First-principles data

| Crystal | Space group | System | Functional | Remark | Change in total supercell magnetisation on introducing a vacancy [Bohr magnetons] |
|---|---|---|---|---|---|
| calcium ferrite-type NaV2O4 | - | Va_O[0] | DFT (r2SCAN) | - | 2 |
| Ca4Ga2N | I41/amd | neutral Ga vacancy | DFT (r2SCAN) | - | 0.00 |
| Y7Cu2Te2 | Imm2, orthorhombic | v_Cu[0] | r²SCAN+rVV10 | - | 1.53 |
| ScPd2Ga | Fm-3m, cubic | v_Pd[0] | DFT (r2SCAN) | - | 0.00 |
| MnFe7(PO4)8 | Pm, monoclinic | v_Fe[0] | r²SCAN+U | - | -4 |
| NaHf2N3 | Cmcm | neutral N vacancy | DFT (r2SCAN) | - | 0.00 |
| ordered Mg0.5Cd0.5Se | P-4m2, tetragonal | v_Cd[0] | DFT (r2SCAN) | - | 0.00 |
| ordered Mg0.75Hg0.25Se | P-43m, cubic | v_Hg[0] | r²SCAN+rVV10 | - | 2 |
| Hf5ZrN6 | C2/m | neutral N vacancy | DFT (r2SCAN) | - | 0.00 |
| NbO(AsO4) | P4/n, tetragonal | v_O[0] | r²SCANh | - | 0.00 |
| Bi3AsTe2 | C2/c, monoclinic | v_Bi[0] | r²SCAN+rVV10 | - | 0.00 |
| Cu2MgSnSe4 | Pmn21 | neutral Se vacancy | DFT (r2SCAN) | - | 0.00 |
| Ti2VO4 | C2/m, monoclinic | Va_V[0] | r²SCAN+U | - | 1 |
| CaGeO3 perovskite | Pnma, orthorhombic | v_O[0] | DFT (r2SCAN) | - | 0.00 |
| Cu2GeTe3 | Imm2, orthorhombic | v_Cu[0] | r²SCAN+rVV10 | - | 0.00 |
| La2Zr2N3 | C2/m, monoclinic | v_N[0] | DFT (r2SCAN) | - | 0.03 |
| Ta9VO25 | I-4, tetragonal | Va_O[0] | DFT (r2SCAN) | - | 2 |
| Mg2InPN4 | Pc | neutral N vacancy | DFT (r2SCAN) | - | 1 |
| Y6GaTe3Se2 | C2/m, monoclinic | v_Ga[0] | r²SCAN+rVV10 | - | 0.00 |
| KBaPO4 | Pnma, orthorhombic | v_Ba[0] | DFT (r2SCAN) | - | 1.98 |
| Ba3Ru2O7 | I4/mmm, tetragonal | v_O[0] | DFT (r2SCAN) | - | 1.28 |
| YHfZr2N4 | R3m, rhombohedral | v_N[0] | DFT (r2SCAN) | - | 0.00 |
| LuTaRu2 | Fm-3m, cubic | v_Ta[0] | DFT (r2SCAN) | - | 0.00 |
| PrRuSnH2 | P6_3/mmc, hexagonal | v_Pr[0] | DFT (r2SCAN) | 4f moments left out | 0.00 |